Compound & System & Functional & Remark & Result \\
\hline
an isolated pair of neutral Be and F atoms & lowest electronic state found, classical scattering by the repulsive part of the potential, by centre-of-mass energy & scalar-relativistic CCSD(T) & not checked against measurements & transport cross section at 100 eV 1.16 Å²; transport cross section at 300 eV 0.529 Å²; transport cross section at 1000 eV 0.177 Å²; transport cross section at 3000 eV 0.0559 Å² \\
two-atom system of uncharged Pd and Pb in free space & lowest electronic state found, classical scattering by the repulsive part of the potential, by centre-of-mass energy & scalar-relativistic r2SCAN & not checked against measurements & transport cross section at 100 eV 5.74 Å²; transport cross section at 300 eV 3.79 Å²; transport cross section at 1000 eV 2.18 Å²; transport cross section at 3000 eV 1.22 Å² \\
two-atom system of uncharged Cd and Sb in free space & lowest electronic state found, classical scattering by the repulsive part of the potential, by centre-of-mass energy & scalar-relativistic PBE0 & not checked against measurements & transport cross section at 100 eV 5.44 Å²; transport cross section at 300 eV 3.58 Å²; transport cross section at 1000 eV 2.02 Å²; transport cross section at 3000 eV 1.10 Å² \\
two-atom system of uncharged Ga and Cs in free space & lowest electronic state found, classical scattering by the repulsive part of the potential, by centre-of-mass energy & scalar-relativistic r2SCAN & not checked against measurements & transport cross section at 100 eV 4.93 Å²; transport cross section at 300 eV 3.01 Å²; transport cross section at 1000 eV 1.67 Å²; transport cross section at 3000 eV 0.877 Å² \\
an isolated pair of neutral Os and Pt atoms & lowest electronic state found, classical scattering by the repulsive part of the potential, by centre-of-mass energy & scalar-relativistic r2SCAN & not checked against measurements & transport cross section at 100 eV 5.31 Å²; transport cross section at 300 eV 3.66 Å²; transport cross section at 1000 eV 2.23 Å²; transport cross section at 3000 eV 1.32 Å² \\
an isolated pair of neutral Al and Te atoms & lowest electronic state found, classical scattering by the repulsive part of the potential, by centre-of-mass energy & scalar-relativistic CCSD(T) & not checked against measurements & transport cross section at 100 eV 4.00 Å²; transport cross section at 300 eV 2.37 Å² \\
an isolated pair of neutral B and Rh atoms & lowest electronic state found, classical scattering by the repulsive part of the potential, by centre-of-mass energy & scalar-relativistic ωB97M-V & not checked against measurements & transport cross section at 100 eV 2.25 Å²; transport cross section at 300 eV 1.34 Å²; transport cross section at 1000 eV 0.620 Å²; transport cross section at 3000 eV 0.269 Å² \\
an isolated pair of neutral P and Ga atoms & lowest electronic state found, classical scattering by the repulsive part of the potential, by centre-of-mass energy & scalar-relativistic LDA & not checked against measurements & transport cross section at 100 eV 3.06 Å²; transport cross section at 300 eV 1.81 Å²; transport cross section at 1000 eV 0.946 Å²; transport cross section at 3000 eV 0.444 Å² \\